amorphous In-Zn oxide (In:Zn = 1:2), Zn atom (bonded to 4 O; 3.98 Å from the defect) (the higher in coupling of 2 such) at interstitial H (charge +1; as a hydroxyl; nearest metals Zn at 2.3 Å, In at 2.6 Å, In at 2.8 Å, In at 2.9 Å and Zn at 3.2 Å) / LAK on r2SCAN geometries (remark: such values missed their lab check; a learned potential made the glass) / nuclear quadrupole coupling constant C_Q of ⁶⁷Zn: 32.5 MHz